compound	space group	case	theory	remark	result
gaseous In(NH2)(NMe2)2	-	-	PBE0-D3(BJ)	-	min. d(In-N) (central atom–ligand) 2.014 Å; upper end of the range of central In to ligand N distances 2.032 Å; IAO atomic charge at the In center 1.08 e; Bader charge of the central In atom 1.61 e
diamond cubic Si	Fd-3m, no. 227	nearest-neighbor H_i–C_Si pair, charge -1, C3v symmetry	r²SCAN	-	C–H bond length at the defect (64-site supercell, single k-point) 1.142 Å; total spin moment m_spin 0 μB
Cl substituting for Si at the coincidence interface of tetragonal WSi2(110) with Si-terminated 3C-SiC(111)	-	one solute atom per 0.71 nm², matched at 4:9 surface cells, rotated by 0.2°, SiC strained by -1.7% and -2.5%	r²SCAN	not checked against measurements; an idealized interface, with no sites tried inside the SiC	segregation energy at the most stable site, relative to a substitutional site in bulk WSi2 (negative = favorable segregation) -3.62 eV
a-ZrO2/a-SiO2 interface with a nearby oxygen vacancy	-	0.3 Å into the amorphous ZrO2 from interface 1, total charge +2, reaction: H in the O vacancy + H on a nearby anion → the vacancy + H2	HSE06	one path at one site in one model; the reactants have a lower arrangement; not checked against measurements	forward activation energy 1.71 eV; ΔE = E_final − E_initial 0.12 eV